Computed values

Within PET-MAD-S 1.6 (machine-learned potential), WVP2 in Imm2 is found to have a frequency of the lowest Γ-point optical mode (negative values denote imaginary frequencies) of 171.8 cm⁻¹. Within DFT (PBEsol), AlGa3N2AsSb in Pmm2 is found to have a compression modulus of 90 GPa. Ag3LiGe2O6 in P21 was studied in DFT (PBEsol) (remark: doubtful: the gap is so narrow that the bands may be inverted), where its hole effective mass mh* harmonically averaged over directions equals 2.176 mₑ. Nb3IrRu2 in P4/mmm was studied in DFT (r2SCAN) (remark: without LO-TO splitting), where its highest phonon wavenumber at q = 0 (without LO–TO splitting) equals 233 cm⁻¹. Within PBEsol+DMFT, HgZnPd2Pt8 in I4/mmm is found to have a highest long-lived on-site d-electron moment in the paramagnetic (PM) phase of 0.115 μ_B, a largest equal-time local magnetic moment of any d shell of 0.780 μ_B and a ratio of the quasiparticle effective mass to the band mass of 1.044. Within PET-OMAD-S (machine-learned potential), ZrHfC2 in Pmmn is found to have a cell volume per atom of 12.5 Å³/atom. Within hybrid DFT (HSE06), Al4CoAg3 in P4/mmm (remark: without LO-TO splitting) is found to have a highest phonon wavenumber at q = 0 (without LO–TO splitting) of 368 cm⁻¹. VGaO4 in C2/m was studied in DFT (PBEsol) (remark: doubtful), where its me* equals 1.71 mₑ. Within DFT (PBEsol), InCuAgSc in F-43m (under biaxial strain of -1% in the (001) plane) is found to have a cell volume per atom of 17.2 Å³/atom. Within GAM, AlNaH4 in Cmcm is found to have a compression modulus of 13 GPa. HfCl4 in I-42m was studied in vdW-DF-cx, where its frequency of the lowest Γ-point optical mode (negative values denote imaginary frequencies) equals 62.31 cm⁻¹. Within vdW-DF-cx, In3RhIrTi3 in P-6 is found to have a calculated bandgap energy of 0.00 eV. Within BEEF-vdW, In5As3Sb2 in Imm2 is found to have an E_form of -0.16 eV per atom. MoN2 in P63/mmc (at 7.5 GPa) was studied in DFT (PBEsol), where its cell volume per atom equals 9.1 Å³/atom. Hf2S3Se in C2/m was studied in AK13, where its calculated smallest direct gap equals 1.665 eV. Within rVV10, In3Sc2YN6 in P-3m1 is found to have a calculated bandgap energy of 0.71 eV. Within DFT (PBEsol), Ag3Cu2Sr in R3m is found to have an E_form of 0.03 eV per atom. MoW2Nb in Fm-3m was studied in PET-MAD-S 1.6 (machine-learned potential), where its frequency of the lowest Γ-point optical mode (negative values denote imaginary frequencies) equals 144.1 cm⁻¹. Within Stillinger-Weber (force field), Cd4SeTe3 in P-4m2 is found to have a cell volume per atom of 32.3 Å³/atom. Within GAM, Al3CoSc3Ge2 in P-62m is found to have a mean density of states in a window of roughly ±0.2 eV centred on EF of 0.417 states/eV per atom. Gd3KNa2S6 in C2/m was studied in DFT (PBEsol), where its average K-site bond length (6 nearest neighbors) equals 3.038 angstrom. Zn2Cd2Mg2TeSe5 in Pm was studied in PET-OMat-S (machine-learned potential), where its transverse sound velocity vt of the polycrystalline aggregate equals 1.919 km/s and its Debye temperature ΘD from the average sound velocity equals 211.1 K. CoPt8 in I4/mmm (at 10 GPa) was studied in MEAM (force field) (remark: without LO-TO splitting), where its highest phonon wavenumber at q = 0 (without LO–TO splitting) equals 201 cm⁻¹. GaCuZnIr in F-43m was studied in optB88-vdW, where its E_form equals -0.09 eV per atom. Within hybrid DFT (HSE06), Zn2SSe in I-42d (under biaxial strain of +1% in the (110) plane) is found to have a frequency of the lowest Γ-point optical mode (negative values denote imaginary frequencies) of 80.78 cm⁻¹. In2AlCo6Zr3 in Immm was studied in PBEsol+DMFT, where its highest long-lived on-site d-electron moment in the paramagnetic (PM) phase equals 0.482 μ_B, its largest equal-time local magnetic moment of any d shell equals 1.466 μ_B and its ratio of the quasiparticle effective mass to the band mass equals 1.953. Within DFT-LDA, RaMg2S2O in Immm is found to have a hole effective mass mh* harmonically averaged over directions of 0.535 mₑ. TaNb3Mo3Pt in Pmmm was studied in DFT-LDA (remark: doubtful: it includes the strain energy of another functional's geometry), where its E_form equals -0.22 eV per atom. chalcopyrite SnZnAs2 in I-42d was studied in revTPSS (remark: doubtful: the gap is so narrow that the bands may be crossed or inverted), where its calculated bandgap energy equals 0.06 eV. As measured, it has a band gap of 0.7 eV. AgBS2 in C2/c was studied in DFT-LDA, where its E_form equals -0.31 eV per atom. Within HSE06+D3(BJ), ZnAl2S4 in R-3m is found to have a calculated smallest direct gap of 2.625 eV. Within revTPSS, Fr2RbH3 in I4/mmm (-3% biaxial strain in the (100) plane, other dimensions held) is found to have a calculated bandgap energy of 2.52 eV.